First-principles data

compound & system & functional & remark & per-cell infrared absorption intensity for light polarized normal to the surface [km/mol] \\
\hline
α-cristobalite SiO2(101) with 4.9 single silanols per nm² & band of the Si-O stretch of OH bonded to Si (mixed with the motion of the slab's own bonds; bend of OH bonded to Si; the higher in wavenumber of 2 such; 2 modes per cell) at the reacting site after the step O-HfBr3* + H2O → O-HfBr2(OH)* + HBr (earlier: HfBr4 binds at O-H and loses Br as HBr), 1.6 nm² cell & DFT-PBEsol & not checked against measurements; the product may have lower forms & 8.9 \\
hydroxylated α-Al2O3(0001), with 15.3 bridging OH per nm² & band of the bend of OH bonded to two Al (mixed with the bend of CH bonded to two C and Ru; the highest in wavenumber of 3 such; one mode per cell) at the reacting site after the step Ru(chd)(CO)3 → Ru(chd)(CO)2* + CO (chd = 1,3-cyclohexadiene), 1.4 nm² cell & r2SCAN+rVV10 & not checked against measurements; the product may have lower forms & 1.2 \\
hydroxylated bixbyite Y2O3(111), with 3.1 bridging OH per nm² & band of the bend of OH bonded to three Y (the higher in wavenumber of 2 such; 2 modes per cell) at the reacting site before the step O-H* + MoO2Cl2 → O-MoO2Cl* + HCl, 1.9 nm² cell & rev-vdW-DF2 & not checked against measurements & 5.1 \\
β-Si3N4(0001) with NH2 and NH coverages of 6.0 and 6.0 nm⁻² & band of the N-H stretch of NH bonded to Hf and Si (one mode per cell) at the reacting site after the step N-H* + N-HfCl3* → (N)2HfCl2* + HCl (earlier: HfCl4 binds at N-H and loses Cl as HCl), 1.5 nm² cell & DFT-PBEsol & not checked against measurements; another conformer than in r2SCAN+rVV10; the product may have lower forms & 1.0 \\
amorphous InGaZnO4 surface carrying 6.9 × 10¹⁴ OH/cm² & band of the bend of OH bonded to Ga and In (mixed with the bend of NH bonded to C and Si; the lower in wavenumber of 2 such; one mode per cell) at the reacting site before the step O-SiH2(NHtBu)* + H2O → O-SiH2(OH)* + tBuNH2 (earlier: SiH2(NHtBu)2 binds at O-H and loses NHtBu as tBuNH2), 1.2 nm² cell & r2SCAN+rVV10 & not checked against measurements; one small patch, and a learned potential made the glass & 27 \\
Ge(100)-(2×1) surface made up of H–Ge–Ge–SH dimers with all SH groups on one side of the row & band of the rock of CH3 bonded to Si (mixed with the antisymmetric Si-C stretch of CH3 bonded to Si; bend of SH bonded to Ge; the 2nd highest in wavenumber of 3 such; 2 modes per cell) at the reacting site after the step S-H* + SiMe3(NMe2) → S-SiMe3* + HNMe2, 1.3 nm² cell & r2SCAN+rVV10 & not checked against measurements; the product may have lower forms & 3.6 \\
bare (110)-oriented Mo & band of the symmetric C-H stretch of CH3 bonded to In (one mode per cell) at the reacting site after the step InMe3 → InMe2* + Me*, 1.1 nm² cell & rev-vdW-DF2 & not checked against measurements; the product may have lower forms & 6.3 \\
bare Rh(111) & band of the C-H stretch of CH3 bonded to N (the higher in wavenumber of 2 such; 2 modes per cell) at the reacting site after the step SiMe3(NMe2) → SiMe3* + NMe2*, 1.0 nm² cell & rev-vdW-DF2 & not checked against measurements; the product may have lower forms & 26 \\